Computed values

Nb$_{3}$MoS$_{7}$Se (space group R3m), neutral interstitial selenium, supercell of 36 atoms by HSE06 => density of states within about 0.4 eV of the Fermi level 0.457 states/eV per atom
Si3C4 (space group Imm2), Ga substituting for Si (site 6 of 6), 16.7% Ga by PBEsol => density of states within about 0.4 eV of the Fermi level 0.128 states/eV per atom